Simulation summary

amorphous In-Ga-Zn oxide (In:Ga:Zn = 1:2:1), Ga atom (bonded to 4 O; 3.78 Å from the defect) at an O vacancy (charge 0; the missing O was bonded to 2 In, 1 Ga and 1 Zn; nearest metals Zn at 1.7 Å, In at 2.1 Å, In at 2.1 Å, Ga at 2.5 Å and In at 3.3 Å) by LAK on r2SCAN geometries (remark: such values missed their lab check; a learned potential made the glass) → ⁷¹Ga C_Q 13.2 MHz
amorphous multicomponent oxide with In, Ga and Zn cations in a mole ratio of 1:1:2, Ga atom (bonded to 3 O; to 4 O without the defect; 2.41 Å from the defect) at an O vacancy holding one H (charge +1; as H on metal; the missing O was bonded to 2 Ga and 1 Zn; nearest metals Ga at 1.7 Å, Zn at 2.1 Å, Ga at 2.4 Å, Zn at 3.5 Å and Zn at 3.6 Å) by LAK on r2SCAN geometries (remark: such values missed their lab check; a learned potential made the glass) → ⁷¹Ga C_Q 60.1 MHz
amorphous gallium zinc oxide with an atomic Ga:Zn ratio of 1:2, Ga atom (bonded to 4 O at 1.84 to 1.90 Å), sample 6, generated by quenching, no defect introduced by r2SCAN with semicore states (remark: such values missed their lab check; a learned potential made the glass) → ⁷¹Ga C_Q 19.2 MHz
amorphous gallium zinc oxide with an atomic Ga:Zn ratio of 5:1, Ga atom (bonded to 5 O; to 4 O without the defect; 2.29 Å from the defect) (the higher in coupling of 2 such) at interstitial H (charge -1; as a hydroxyl; nearest metals Ga at 2.3 Å, Ga at 2.3 Å, Zn at 3.0 Å, Ga at 3.0 Å and Ga at 3.1 Å) by r2SCAN meta-GGA (remark: such values missed their lab check; a learned potential made the glass; the structure isn't a minimum in HSE06; metals trap two of the electrons) → ⁷¹Ga C_Q 19.1 MHz, EFG tensor asymmetry 0.52